the reaction Ir(cyclo[CCH2CH2CHCHCH2CH2CH])(Cp)* → Ir(Cp)* + cyclo[CCH2CH2CHCHCH2CH2CH]* on Ir(211); r2SCAN+rVV10//rev-vdW-DF2 (remark: the same calculation in rev-vdW-DF2 missed its lab check; the barrier may be far too high, as the path may not begin at the reactant's lowest pose); energy barrier for the surface reaction from the adsorbed initial state 0.86 eV
reaction HCOOH* → HCO* + OH* on Ru(0001) precovered with 2.9 tmm per nm², 1.02 nm² cell, tmm: trimethylenemethane; rev-vdW-DF2 (remark: this method missed its lab check on clean surfaces' barriers); energy barrier for the surface reaction from the adsorbed initial state 0.22 eV; E$_{TS}$(covered) − E$_{TS}$(clean), both relative to the gas phase 0.28 eV
NH$_3$* → NH$_2$* + H* on Mo(321) precovered with 1.2 C$_6$H$_6$/nm², supercell area of 1.67 nm²; RPBE//rev-vdW-DF2; energy barrier for the surface reaction from the adsorbed initial state 0.66 eV; reverse E$_a$ relative to isolated adsorbed products 2.01 eV